First-principles data

Compound; Functional; Result
Ge(tBu)Cl2(NMe2), 200 °C; B3LYP-D3(BJ) saddle energies with OrbMol vibrations in transition-state theory and a hole-coating simulation; "log₁₀ of the exposure P·t required to coat the hole, in Pa·s 2.82; log10(coated area/total area) for the slower surface -1.70"
Ge(iPr)Cl2(N(CCF)C(C)(C)C), 400 °C; B3LYP-D3(BJ) saddle energies with OrbMol vibrations in transition-state theory and a hole-coating simulation; log₁₀ of the exposure P·t required to coat the hole, in Pa·s 3.32
dimethylmethoxysilane at 235 °C; B3LYP-D3(BJ) saddle energies with OrbMol vibrations in transition-state theory and a hole-coating simulation; "log₁₀ of the exposure P·t required to coat the hole, in Pa·s 10.6; log10(coated area/total area) for the slower surface -2.83"
SnMe3(OCH2CF3), 250 °C; B3LYP-D3(BJ) saddle energies with OrbMol vibrations in transition-state theory and a hole-coating simulation; "log₁₀ of the exposure P·t required to coat the hole, in Pa·s 4.29; log10(coated area/total area) for the slower surface -0.61"
SiHMe(N1CCC1)2, 150 °C; B3LYP-D3(BJ) saddle energies with OrbMol vibrations in transition-state theory and a hole-coating simulation; "log₁₀ of the exposure P·t required to coat the hole, in Pa·s 3.12; log10(coated area/total area) for the slower surface -9.34"